{"compound": "tetragonal cadmium beryllium selenide Cd₄BeSe₅", "space_group": "I4̄", "method": "r²SCAN + SOC", "ratio of a-axis electrical conductivity to relaxation time at 900 K without doping [×10¹⁸ per Ω m s]": 0.00087, "intrinsic electrical conductivity in the c direction divided by the relaxation time at 900 K [×10¹⁸ per Ω m s]": 0.00087}
{"compound": "Ag2HgSiTeS3", "space_group": "Cm", "method": "r²SCAN + SOC", "remark": "The undoped crystal's own electrons and holes change the coefficient by 10 μV/K or more up to 10¹⁸ per cm³ at 600 K and up to 10¹⁹ at 900 K, and the second set's often at heavier doping and lower temperature too. Those values, of which some even have their sign reversed, hang on the gap, and on giving electrons and holes the same relaxation time. r2SCAN usually makes a gap too narrow. HSE06 gives these bands a gap of 1.09 eV", "smallest eigenvalue of the σ/τ tensor at zero doping and 300 K [×10¹⁸ per Ω m s]": 3.1e-05, "smallest eigenvalue of the σ/τ tensor at zero doping and 600 K [×10¹⁸ per Ω m s]": 0.018, "smallest eigenvalue of the σ/τ tensor at zero doping and 900 K [×10¹⁸ per Ω m s]": 0.18}